## Ir2Co4Pt [Imm2]
GGA-PBEsol results
bulk modulus B0: 274 GPa

## Cd8Hg2Te3SSe6 [Pm]
GGA-PBEsol results
E_form: -0.42 eV atom⁻¹

## Ru₂BaO₈ [#12], (1 1 0)-oriented surface, thickness t = 4.7 Å
r²SCAN results
γ_surf: 0.10 J/m²

## AlAsS₄ [#82]
MVS results
conduction-band effective mass: 0.80 m_0

## Ga₅InSb₆ [#156], neutral In-on-Ga antisite defect (site 1 of 5), 48-atom supercell, elemental reference states
r²SCAN+D3(BJ)-ATM+SOC results
remark: doubtful: it includes the strain energy of another functional's geometry
defect formation enthalpy ΔHf: 0.03 eV

## LaScAl2 [P4/mmm], (110) surface, 7.5 Å film
GGA-PBEsol results
WF: 3.49 eV

## BiGaPt₂Zr₂ [#122], (1 1 0)-oriented surface, thickness t = 11.2 Å
HSE06 results
remark: doubtful: the gap is so narrow that the bands may be crossed or inverted
theoretical minimum direct band gap: 0.189 eV

## PbSnCrHf₆ [#174]
r²SCAN results
density of states within about 0.4 eV of the Fermi energy: 0.779 states/eV per atom
mixing energy relative to Hf₆CrSn₂ and Hf₆CrPb₂ in the P-62m structure: -0.486 meV atom⁻¹

## InAuMgCa [#36], (1 1 0)-oriented surface, thickness t = 8.2 Å
GGA-PBEsol results
remark: doubtful
density of states within about 0.2 eV of the Fermi energy: 0.569 states/eV per atom

## Co₆MnV [#38]
GGA-PBEsol results
V/N: 10.2 Å^3/atom

## Ga₂La₂Mg [#127], Zn incorporated on the Ga sublattice, 1 out of 12
MACE-MPA-0 (machine-learned potential) results
substitution energy E_sub: 0.71 eV

## ordered Zr₀.₂₅Ti₀.₇₅Zn₂ [#156]
GGA-PBEsol results
density of states within about 0.4 eV of the Fermi energy: 0.716 states/eV per atom
near-EF spin polarization: -12.30 %
max. atomic spin moment ms: 1.095 μ_B

## ScInMnSe3 [Cmcm], (110) surface, 11.1 Å film
HSE06 results
remark: not the ground state; doubtful
electron affinity (EA): 4.13 eV

## SnCdCs₂Cl₆ [#225], I incorporated on the Cl sublattice, 1 out of 18
r²SCAN+D3(BJ) results
substitution energy E_sub: 0.98 eV

## Cs3Rb2CuSb2 [R-3m]
HISS results
theoretical band gap Eg: 1.74 eV

## heazlewoodite-type trinickel diselenide, (0001)-oriented surface, thickness t = 14.2 Å
LDA results
remark: doubtful: it includes the strain energy of another functional's geometry
γ_surf: 1.63 J/m²